Q: What does PET-OMAD-S (machine-learned potential) give for YZnGa (No. 187) (remark: without LO-TO splitting)?
A: The highest phonon wavenumber at q = 0 (without LO–TO splitting) is 223 cm^-1.

Q: What does DFT (PBEsol) give for Fe₇Pt₉ (No. 139) (remark: not the ground state)?
A: The cell volume per atom is 13.6 Å³ per atom.